Simulation summary

* InAuSe2 (No. 160), Va_Au^{×} center, calculated in a cell of 28 atoms: DFT (PBEsol) mean outward shift of the defect site's first shell of neighbours -0.504 Å, largest shift of a host atom 1.091 Å